At the r2SCAN-D4/SMD//B3LYP-D4 with 12 explicit outer waters level, the displacement of 2 H2O from aqueous [Rh(H2O)6]³⁺ by one C5H7O2⁻ anion to form [Rh(C5H7O2)(H2O)4]²⁺ (ligand, in any protonation state: acetylacetonate) (remark: the same calculation in ωB97M-V/SMD missed its lab check; the method's mean absolute error on like measurements is 2.9 log units) shows a common logarithm of the equilibrium binding constant at 25 °C of 19.2.

At the LC-ωPBE-D3(BJ)/SMD//B3LYP-D4 with no outer waters level, the displacement of 2 H2O from aqueous [Ce(H2O)8]³⁺ by one C2H4NO2⁻ anion to form [Ce(C2H4NO2)(H2O)6]²⁺ (ligand, in any protonation state: acetohydroxamate) (remark: the same calculation in ωB97M-V/SMD missed its lab check; the method's mean absolute error on like measurements is 10.4 log units) shows a common logarithm of the equilibrium binding constant at 25 °C of 15.6.

According to ωB97M-V/SMD//B3LYP-D4 with 12 explicit outer waters, the aqueous complexation of [Cu(H2O)6]²⁺ by C6H15NO3 yielding [Cu(C6H15NO3)(H2O)]²⁺ + 5 H2O (ligand, in any protonation state: triethanolamine) (remark: this method missed its lab check; the method's mean absolute error on like measurements is 2.5 log units) has a common logarithm of the equilibrium binding constant at 25 °C of 10.0 and a standard free energy of reaction (ΔG°_r, 25 °C) of -56.8 kJ mol⁻¹.

According to PBE0-D3(BJ)/SMD//B3LYP-D4 with no outer waters, the aqueous complexation reaction [V(H2O)6]3+ + NH2OH = [V(NH2OH)(H2O)5]3+ + H2O (ligand, in any protonation state: hydroxylamine) (remark: the same calculation in ωB97M-V/SMD missed its lab check; the method's mean absolute error on like measurements is 10.0 log units) has a common logarithm of the equilibrium binding constant at 25 °C of 9.4.